At the MACE-MPA-0 (machine-learned potential) level, SnTa5 (Cmmm, no. 65) (remark: without LO-TO splitting) shows a highest optical phonon frequency at Γ of 181 cm^-1. According to SCAN+rVV10, Bi2O2Se (I4/mmm, no. 139) (-1.5% biaxial strain in the (110) plane) has an energy relative to the unstrained structure of 5.119 meV/atom and a mean in-plane stress (negative in compression) of -2.831 GPa.